DFT results

We ran r²SCAN on substitutional Cl in c-Si (total magnetization (μB): 0 for q = +1, 1 for q = 0) (remark: the spin is unsure; may be a broken-symmetry spin state) and found that its configuration-coordinate difference ΔQ between the q = +1 and q = 0 equilibrium geometries is 2.66 amu^½ Å and its max. atomic displacement, +1/0 is 0.37 angstrom.
When substitutional Fe in diamond-cubic Ge in Fd-3m, No. 227 (spin-polarized, total moment 2 μB at charge state 0 and 3 μB at charge state -1, not the lowest-energy structure but a metastable one at charge state -1) is calculated with r²SCAN (remark: the spin is unsure; may be a broken-symmetry spin state; a lower electronic state was found; depends on the cell's size), the configuration-coordinate difference ΔQ between the q = 0 and q = -1 equilibrium geometries is 2.85 amu^½ Å and the max. atomic displacement, 0/-1 is 0.09 angstrom.
We ran DD-r²SCAN on a F substitutional on C in 4H-SiC (at a hexagonal (h) C lattice site, total spin moment 1 μB in the 0 charge state and 0 μB in the -1 charge state, a metastable rather than ground state in the 0 charge state) and found that its configuration-coordinate difference ΔQ between the q = 0 and q = -1 equilibrium geometries is 1.08 amu^½ Å and its max. atomic displacement, 0/-1 is 0.14 angstrom.
When interstitial Ir in wurtzite GaN in P63mc (net spin 0 μB at charge +3 and 1 μB at charge +2, in a metastable form at charge +2) is calculated with DD-r²SCAN (remark: one charge is never the lowest (negative U)), the configuration-coordinate difference ΔQ between the q = +3 and q = +2 equilibrium geometries is 3.05 amu^½ Å and the max. atomic displacement, +3/+2 is 0.24 angstrom.
When interstitial H near the interface of SiO2 on Si(001) (7.1 Å into the Si from interface 1, bonded to 2 Si at charge +1, bonded to 1 Si at charge -1) is calculated with HSE (remark: one site in one model; its depth differs with its charge; this method missed its lab check; includes rebonding), the configuration-coordinate difference ΔQ between the +1 and -1 charge states is 4.9 amu^½ Å.
When a Ti substitutional on Ga in zinc-blende GaAs in F-43m, No. 216 (total magnetization (μB): 1 for q = 0, 2 for q = -1) is calculated with HISS, the configuration-coordinate difference ΔQ between the q = 0 and q = -1 equilibrium geometries is 1.38 amu^½ Å and the max. atomic displacement, 0/-1 is 0.04 angstrom.
We ran HISS on Mo in an interstitial position in monoclinic HfO2 (total magnetization (μB): 0 for q = +6, 1 for q = +5) (remark: an unsure charge correction) and found that its configuration-coordinate difference ΔQ between the q = +6 and q = +5 equilibrium geometries is 2.20 amu^½ Å and its max. atomic displacement, +6/+5 is 0.10 angstrom.
We ran DD-r²SCAN on a Zr substitutional on Si in low quartz (SiO2) (total magnetization (μB): 0 for q = 0, 1 for q = -1) (remark: the same atoms are lower as another defect) and found that its configuration-coordinate difference ΔQ between the q = 0 and q = -1 equilibrium geometries is 4.79 amu^½ Å and its max. atomic displacement, 0/-1 is 0.54 angstrom.
We ran HSE on a Pd substitutional on Si in β-Si3N4 (total magnetization (μB): 3 for q = -1, 2 for q = -2) (remark: the spin is unsure) and found that its configuration-coordinate difference ΔQ between the q = -1 and q = -2 equilibrium geometries is 2.23 amu^½ Å and its max. atomic displacement, -1/-2 is 0.18 angstrom.
We ran HISS on a Fe substitutional on Al in corundum (Al2O3) (total magnetization (μB): 3 for q = +2, 2 for q = +1) and found that its configuration-coordinate difference ΔQ between the q = +2 and q = +1 equilibrium geometries is 0.91 amu^½ Å and its max. atomic displacement, +2/+1 is 0.08 angstrom.
We ran r²SCAN on substitutional Hg in cubic diamond (C) (total magnetization (μB): 3 for q = +1, 2 for q = 0) (remark: the spin is unsure) and found that its configuration-coordinate difference ΔQ between the q = +1 and q = 0 equilibrium geometries is 1.02 amu^½ Å and its max. atomic displacement, +1/0 is 0.06 angstrom.
We ran HSE on a-Al2O3/a-InGaZnO4 interface with a nearby oxygen vacancy (1.5 Å from interface 1 in a-InGaZnO4, coordinated by 1 Ga and 2 In) (remark: one site in one model; one charge is only metastable; the glass itself may hold the carrier; a nearby site is lower; a lower state of another sort isn't counted; the carrier is trapped on other atoms nearby; a lower structure may be missing; this method missed its lab check; includes rebonding) and found that its configuration-coordinate difference ΔQ between the +2 and 0 charge states is 17.9 amu^½ Å.
We ran DD-r²SCAN on N in an interstitial position in wurtzite ZnO (total magnetization (μB): 0 for q = +3, 1 for q = +2) (remark: the same atoms are lower as another defect; one charge is never the lowest (negative U)) and found that its configuration-coordinate difference ΔQ between the q = +3 and q = +2 equilibrium geometries is 4.70 amu^½ Å and its max. atomic displacement, +3/+2 is 0.30 angstrom.
When a-HfO2/a-InGaZnO4 interface with a nearby oxygen vacancy (interface 2, depth 6.5 Å into a-InGaZnO4, CN(Ga) = 1, CN(In) = 1, CN(Zn) = 1) is calculated with HSE (remark: one site in one model; the glass itself may hold the carrier; a nearby site is lower; a lower state of another sort isn't counted; a lower structure may be missing; this method missed its lab check; includes rebonding), the configuration-coordinate difference ΔQ between the +2 and 0 charge states is 16.3 amu^½ Å.
We ran DD-r²SCAN on a vacancy of Si in Si2N2O in Cmc21 (net spin 1 μB at charge -3 and 0 μB at charge -4) (remark: an unsure charge correction) and found that its configuration-coordinate difference ΔQ between the q = -3 and q = -4 equilibrium geometries is 1.59 amu^½ Å and its max. atomic displacement, -3/-4 is 0.20 angstrom.
We ran HSE on a Tc substitutional on Si in zinc-blende Si0.5Ge0.5 (chemically ordered alloy, total spin moment of 2 μ_B in the +1 charge state and 1 μ_B in the 0 charge state) and found that its configuration-coordinate difference ΔQ between the q = +1 and q = 0 equilibrium geometries is 0.98 amu^½ Å and its max. atomic displacement, +1/0 is 0.05 angstrom.